First-principles data

C<sub>8</sub>H<sub>10</sub>FN<sub>3</sub>O<sub>5</sub> in No. 4 / r²SCAN+rVV10 / m<sub>e</sub>*: 7.20 m0
CsBaNbO4 in P21/m / r²SCAN+rVV10 / m<sub>e</sub>*: 0.58 m0